Computed values

Nd2Mn3Cu9As7 [P-6] by r²SCAN, by a search for non-collinear orders (remark: 4f moments left out) → net moment with spins free to turn 0.00 μB per formula unit
orthorhombic HoFeO3 by r²SCAN, by a search for non-collinear orders (remark: 4f moments left out) → net moment with spins free to turn 0.00 μB per formula unit
L10 MnPd [P4/mmm] by LDA, by a search for non-collinear orders → net moment with spins free to turn 0.00 μB per formula unit
wolframite-type MnMoO4 by r²SCAN+U, by a search for non-collinear orders → net moment with spins free to turn 0.00 μB per formula unit
NdFeRu [Imma] by r²SCAN, by a search for non-collinear orders (remark: 4f moments left out) → net moment with spins free to turn 2.88 μB per formula unit